Q: What does N12-SX give for arsenopyrite-type FeAsTe?
A: The calculated E_g is 1.5 eV.

Task: estimate the vdW-DF-cx result for Cl substituting for O (3-fold site) in Sr2Ta2O7 (C2/m) (1 in 21) (remark: doubtful: differences from other cells or methods may come from unequal k-meshes, smearings or other settings).
Answer: largest local spin magnetic moment μ_spin 0.656 μB

Task: estimate the r2SCAN+D3(BJ) result for the neutral tantalum self-interstitial (Taᵢ) in TaPtTe₅ (#11) (28-atom cell, from the pure elements).
Answer: formation energy 2.1 eV

Q: What does HSE06 give for a neutral copper vacancy defect (v_Cu) in BaCuAs (#198) (24-atom cell)?
A: The calculated width of the largest electronic gap close to E_F is 1.356 eV and the calculated electronic gap between occupied and empty levels is 0.000 eV.

Q: What does r2SCAN+rVV10 give for CrMnIrSi (F-43m)?
A: The density of states within about 0.4 eV of the Fermi energy is 0.425 states/eV per atom, the near-E_F spin polarization is 28.36 % and the largest local spin magnetic moment μ_spin is 3.947 μB.

Task: estimate the MACE-MPA-0 (machine-learned potential) result for Sr₂HfZrO₆ (#87).
Answer: highest Γ-point phonon frequency of the simulation cell 775.0 cm-1

Task: estimate the PET-OMat-S (machine-learned potential) result for TaRhNiZn(100) (#119) (5.8 Å film).
Answer: surface energy σ 2.1 J m-2

Q: What does r2SCAN+D3(BJ)-ATM give for vanadium incorporated on the molybdenum sublattice in Nb₂Mo₂O₁₁ (#166) (1 in 4)?
A: The net spin magnetic moment per cell is 1 μB and the largest local spin magnetic moment μ_spin is 0.165 μB.

Q: What does r²SCAN give for LaCN2F (P21/m)?
A: The volume is 13 Å³ per atom.

Q: What does WC give for gallium incorporated on the zinc sublattice (Ga_Zn) in Ca₂Ag₅Zn₂ (#123) (1 in 8)?
A: The density of states within about 0.4 eV of the Fermi energy is 0.383 states/eV per atom.

Q: What does HSE06 give for TiCuSb(100) (#139) (11.6 Å film) (remark: doubtful: it includes the strain energy of another functional's geometry)?
A: The surface energy σ is 1.3 J m-2.

Task: estimate the r²SCAN result for LaYGa₂Al₂ (#164).
Answer: unit-cell parameter a 4.295 Å, cell length c 8.660 Å, ρ_calc 5.056 g/cc, mean NN distance 2.747 Å and shortest interatomic distance 2.480 Å